Computed values

Q: What does Stillinger-Weber (force field) give for wurtzite CdS (+2.4% [0001] uniaxial strain)?
A: The elastic strain energy is 4.897 meV per atom and the uniaxial normal stress (compression negative) is 2.627 GPa.